CaO6Br2 in C2/c; GGA-PBEsol; Voigt–Reuss–Hill shear modulus 15.03 GPa; E$_{VRH}$ 39.01 GPa; ν$_H$ 0.298; polycrystalline longitudinal elastic wave velocity v$_l$ 3.771 km s⁻¹; polycrystalline transverse sound velocity 2.024 km s⁻¹
ordered LaZnSi$_{0.25}$Ge$_{0.75}$ in C2, #5; PET-MAD-S 1.6 (machine-learned potential); Voigt–Reuss–Hill shear modulus 32.81 GPa; E$_{VRH}$ 83.55 GPa; ν$_H$ 0.273; polycrystalline longitudinal elastic wave velocity v$_l$ 4.056 km s⁻¹; polycrystalline transverse sound velocity 2.265 km s⁻¹; elastic Debye temperature θ$_D$ 264.0 K